DFT results

bare Cu(111), reaction C4H9S* + NH3 → BuSH + NH2* at a full inhibitor layer of butanethiol (bound by BuSH → C4H9S* + ½ H2; 6.1 per nm²), 1.48 nm² cell
functional: r2SCAN+rVV10
remark: this method missed its lab check on layers' densities and losses; a higher saddle may lie on the way; other bonds change too
largest barrier from any local minimum along the path: 1.22 eV